Simulation summary

Crystal & Symmetry & Case & Method & Remark & Result \\
\hline
L10 PdZn & P4/mmm & -1.6% uniaxial strain along [001] & PET-MAD-S 1.6 (machine-learned potential) & - & lowest optical phonon at the zone centre (negative if imaginary) 182.2 cm⁻¹ \\
InAlPSb & P3m1 & +2.25% biaxial strain in the (11-20) plane, other dimensions held & GGA-PBEsol & - & lowest optical phonon at the zone centre (negative if imaginary) 49.50 cm⁻¹ \\
Ti$_3$VB$_4$ & Pm & - & PET-MAD-S 1.6 (machine-learned potential) & - & lowest optical phonon at the zone centre (negative if imaginary) 243.4 cm⁻¹ \\
Na$_2$NiO$_2$ & Immm & [100] axis strained uniaxially by +3% & r²SCAN & - & lowest optical phonon at the zone centre (negative if imaginary) 150.1 cm⁻¹ \\
zinc-blende ZnS & F-43m & +1.6% uniaxial strain along [001] & PET-OMAD-S (machine-learned potential) & - & lowest optical phonon at the zone centre (negative if imaginary) 275.1 cm⁻¹ \\
Sc$_3$InAl$_2$N$_6$ & Cm & - & GGA-PBEsol & - & lowest optical phonon at the zone centre (negative if imaginary) 137.7 cm⁻¹ \\
chromium(III) chloride & - & nanosheet, biaxially strained in plane by +2% & GGA-PBEsol & - & lowest optical phonon at the zone centre (negative if imaginary) 103.0 cm⁻¹ \\
NbTi$_3$O$_8$ & Cmmm & - & MACE-MPA-0 (machine-learned potential) & - & lowest optical phonon at the zone centre (negative if imaginary) -41.22 cm⁻¹ \\
SnCSi6 & R3m & - & GGA-PBE & - & lowest optical phonon at the zone centre (negative if imaginary) 100.8 cm⁻¹ \\
Ti2TaNi6Pt3 & Pmm2 & - & PET-OMat-S (machine-learned potential) & - & lowest optical phonon at the zone centre (negative if imaginary) 74.61 cm⁻¹ \\
PZT 50/50 & P4/mmm & - & GGA-PBEsol & - & lowest optical phonon at the zone centre (negative if imaginary) -257.0 cm⁻¹ \\
CuAu-ordered CuInS2 & P-4m2 & +2% uniaxial strain along [100], other dimensions held & GGA-PBEsol & - & lowest optical phonon at the zone centre (negative if imaginary) 65.97 cm⁻¹ \\
LaLi2Al3 & P6/mmm & - & MACE-MPA-0 (machine-learned potential) & - & lowest optical phonon at the zone centre (negative if imaginary) 92.03 cm⁻¹ \\
NaBiZr$_2$O$_6$ & R3 & - & GGA-PBEsol & - & lowest optical phonon at the zone centre (negative if imaginary) 113.8 cm⁻¹; mean electronic relative permittivity 5.271; long-wavelength refractive index (mean over directions) 2.296; birefringence (extraordinary less ordinary index) -0.104 \\
PtRu$_5$ & P$\bar{3}$m1 & - & MACE-MPA-0 (machine-learned potential) & - & lowest optical phonon at the zone centre (negative if imaginary) 63.51 cm⁻¹ \\
MgCoO$_2$ & P3m1 & - & rigid-ion Morse (force field) & not the ground state & lowest optical phonon at the zone centre (negative if imaginary) 89.04 cm⁻¹ \\
rutile HfO2 & P42/mnm & - & PET-OMat-S (machine-learned potential) & - & lowest optical phonon at the zone centre (negative if imaginary) 94.22 cm⁻¹ \\
Mg$_2$CdZn$_2$O$_5$ & R3m & - & MACE-MPA-0 (machine-learned potential) & - & lowest optical phonon at the zone centre (negative if imaginary) 45.04 cm⁻¹ \\
Al$_2$SbAs & P3m1 & at the lattice parameters of Ga$_2$SbAs & PET-OMat-S (machine-learned potential) & - & lowest optical phonon at the zone centre (negative if imaginary) 59.43 cm⁻¹ \\
tellurium-I & - & +1% (10$\bar{1}$0) biaxial strain & PBEsol+D3 & - & lowest optical phonon at the zone centre (negative if imaginary) 66.59 cm⁻¹ \\
MgCo$_4$O$_5$ & I$\bar{4}$m2 & - & PET-OMat-S (machine-learned potential) & - & lowest optical phonon at the zone centre (negative if imaginary) 92.06 cm⁻¹ \\
Ga$_2$Al$_2$GeO$_8$ & C2/m & - & MACE-MPA-0+D3(BJ) (machine-learned potential) & - & lowest optical phonon at the zone centre (negative if imaginary) 144.1 cm⁻¹ \\
PbSi$_7$C$_8$ & P3m1 & - & GFN1-xTB (tight binding) & - & lowest optical phonon at the zone centre (negative if imaginary) 59.46 cm⁻¹ \\
SnSi2Ge3 & Imm2 & -1% uniaxial strain along [010] & LDA & - & lowest optical phonon at the zone centre (negative if imaginary) 61.78 cm⁻¹ \\